Within HSE12, NbCu3Al (No. 63) (+0.75% strain applied along the [001] axis) is found to have a DOS within ~0.2 eV of EF of 0.302 states/eV per atom. ReNi2Pd2Cu3 (No. 99) was studied in r2SCAN-L, where its DOS within ~0.2 eV of EF equals 0.608 states/eV per atom, its spin polarization near the Fermi level equals 13.90 % and its largest atomic spin magnetic moment equals 1.049 μB. VRhCoIr (No. 47) ((001) biaxial strain, ε = -1.6%) was studied in r2SCAN, where its DOS within ~0.2 eV of EF equals 0.525 states/eV per atom, its mean Fermi speed equals 4.554 10⁵ m/s and its mean in-plane stress σ∥ (positive = tensile) equals -9.108 GPa. Within PBEsol, Ti5Nb (P6/mmm) is found to have a DOS within ~0.2 eV of EF of 1.182 states/eV per atom. Within PBEsol, Co5Pd2Ni (No. 160) (remark: doubtful: the average over energy may be far from the value at the Fermi level itself, and can even change the other way) is found to have a DOS within ~0.2 eV of EF of 1.081 states/eV per atom. VCr2Mn3 (No. 123) (shear strain of +2.25% between the [001] and [110] directions) was studied in SOGGA, where its DOS within ~0.2 eV of EF equals 1.351 states/eV per atom. Within optB88-vdW, La4CuAg2In (No. 166) is found to have a DOS within ~0.2 eV of EF of 1.046 states/eV per atom. NiAu4 (I4/mmm) was studied in rVV10, where its DOS within ~0.2 eV of EF equals 0.489 states/eV per atom. Au2Ag2Ga (No. 127) (-3% [110] uniaxial strain, lateral dimensions fixed) was studied in r2SCAN, where its DOS within ~0.2 eV of EF equals 0.303 states/eV per atom and its axial stress under uniaxial loading (tensile positive) equals -4.910 GPa. CePt4In (No. 216) ((001) biaxial strain, ε = -1%) was studied in rev-vdW-DF2 (remark: doubtful: the average over energy may be far from the value at the Fermi level itself, and can even change the other way), where its DOS within ~0.2 eV of EF equals 0.982 states/eV per atom. FeCl2F6 (R-3) (at 6 GPa) was studied in PBEsol, where its DOS within ~0.2 eV of EF equals 0.511 states/eV per atom, its spin polarization near the Fermi level equals 91.04 % and its largest atomic spin magnetic moment equals 2.134 μB. Within LAK, TaNbCr2Mo2 (Imm2) is found to have a DOS within ~0.2 eV of EF of 0.877 states/eV per atom. TiMnAu4Zn2 (No. 123) was studied in PBEsol, where its DOS within ~0.2 eV of EF equals 0.573 states/eV per atom, its spin polarization near the Fermi level equals -5.37 % and its largest atomic spin magnetic moment equals 3.781 μB. Within r2SCAN, Ti2MoN3 (Immm) (at 12 GPa) is found to have a DOS within ~0.2 eV of EF of 0.399 states/eV per atom. Within PBEsol, Zr2WTi2C5 (No. 160) (+2% strain applied along the [0001] axis) is found to have a DOS within ~0.2 eV of EF of 0.238 states/eV per atom, an E_strain of 5.636 meV/atom and an axial stress under uniaxial loading (tensile positive) of 8.317 GPa. Nb8Al (I4/mmm) (on the lattice of Nb8In) was studied in LDA, where its DOS within ~0.2 eV of EF equals 1.123 states/eV per atom. Within r2SCAN, Ta2V3W (No. 166) ((11-20) biaxial strain, ε = -2%) (remark: doubtful: the average over energy may be far from the value at the Fermi level itself, and can even change the other way) is found to have a DOS within ~0.2 eV of EF of 0.459 states/eV per atom. CaZnBiSb (No. 139) ((100) biaxial strain, ε = -1%) was studied in r2SCAN, where its DOS within ~0.2 eV of EF equals 0.133 states/eV per atom, its E_strain equals 1.212 meV/atom and its mean in-plane stress σ∥ (positive = tensile) equals -0.703 GPa. Within rev-vdW-DF2, WHf2S4Se2 (No. 156) is found to have a DOS within ~0.2 eV of EF of 0.218 states/eV per atom. Within r2SCAN, MoTi4N5 (I4/mmm) is found to have a DOS within ~0.2 eV of EF of 0.425 states/eV per atom, a polycrystalline shear modulus in the Voigt-Reuss-Hill approximation of 166.1 GPa, a Young's modulus E in the Hill approximation of 422.3 GPa, a c11 of 550.7 GPa, a c12 of 246.6 GPa and a c13 of 133.8 GPa. Ni2Cu3 (No. 71) was studied in AM05, where its DOS within ~0.2 eV of EF equals 0.998 states/eV per atom and its largest atomic spin magnetic moment equals 0.081 μB. Within HSE06, Pd2AgSb (P4/mmm) is found to have a DOS within ~0.2 eV of EF of 0.275 states/eV per atom and a mean Fermi speed of 8.779 10⁵ m/s. AsSb (No. 225) was studied in r2SCAN+D3(BJ) (remark: doubtful: the k-mesh, or the interpolation on it, may be too coarse), where its DOS within ~0.2 eV of EF equals 0.295 states/eV per atom and its mean Fermi speed equals 7.664 10⁵ m/s. V3Ir2 (P4/mmm) was studied in PBEsol, where its DOS within ~0.2 eV of EF equals 0.989 states/eV per atom. Within PBEsol+SOC, TiAu2In (No. 123) is found to have a DOS within ~0.2 eV of EF of 0.584 states/eV per atom, a largest atomic spin magnetic moment of 0.605 μB and a maximum absolute m_orb over all atomic sites of 0.029 μB. CaPd3B (Pm-3m) was studied in r2SCAN, where its DOS within ~0.2 eV of EF equals 0.683 states/eV per atom, its c11 equals 198.7 GPa, its c12 equals 100.8 GPa and its c44 equals -5.48 GPa. Within HISS, Pt2Mo-type VNi2 (under biaxial strain of +3.6% in the (001) plane, other dimensions fixed) is found to have a DOS within ~0.2 eV of EF of 0.578 states/eV per atom, a mean Fermi speed of 5.265 10⁵ m/s, an E_strain of 45.09 meV/atom and a mean in-plane stress σ∥ (positive = tensile) of 16.90 GPa. MnCdAl2 (I4/mmm) (on the lattice of MnGaAl2) was studied in PBEsol, where its DOS within ~0.2 eV of EF equals 0.279 states/eV per atom, its mean Fermi speed equals 3.196 10⁵ m/s, its spin polarization near the Fermi level equals 54.65 %, its largest atomic spin magnetic moment equals 1.230 μB, its magneto-crystalline anisotropy energy per atom (positive values indicate an easy axis) equals 0.007 meV/atom and its magnetocrystalline anisotropy constant K (K > 0 for an easy axis) equals 0.087 MJ/m³. NiAgSn2 (P21/m) (-3% uniaxial strain along [010]) was studied in HSE12, where its DOS within ~0.2 eV of EF equals 0.268 states/eV per atom. TiCoAgAl (No. 119) was studied in r2SCAN, where its DOS within ~0.2 eV of EF equals 0.853 states/eV per atom and its mean Fermi speed equals 2.446 10⁵ m/s. InAl4N2P3 (No. 119) was studied in r2SCAN+D4, where its DOS within ~0.2 eV of EF equals 0.063 states/eV per atom. ZnCu7 (No. 225) was studied in HSE06, where its DOS within ~0.2 eV of EF equals 0.226 states/eV per atom.